First-principles data

compound, space group, method, K0 [GPa]
BaAuAl2Ge, I4mm, PET-MAD-S 1.6 (machine-learned potential), 65
monoclinic Ta2Mo3CrN6, C2/m, PET-OMat-S (machine-learned potential), 326
orthorhombic YCu2Si2, Fmmm, MACE-MPA-0 (machine-learned potential), 116
MgPb4S4Se, C2/m, DFT-PBEsol, 54
tetragonal Ni12Sn3Sb, P4/mmm, PET-OMat-S (machine-learned potential), 164
tetragonal La2Pt2Au, P4/mbm, PET-OMAD-S (machine-learned potential), 88
MgAl2GeO6, C2/c, MACE-MPA-0 (machine-learned potential), 99
rhombohedral ZrTeHI, R3m, DFT (LDA), 40